Calculated properties

Formula & Symmetry & Functional & Average distance between Si and its 5 nearest neighbours [angstrom] & Average distance between Ge and its 5 nearest neighbours [angstrom] \\
\hline
Sr2Mg2Au2Si3Ge & C2 & DFT-r2SCAN & 2.595 & 2.673 \\
Sr2Pd2Au2SiGe3 & C2 & DFT-r2SCAN & 2.480 & 2.590 \\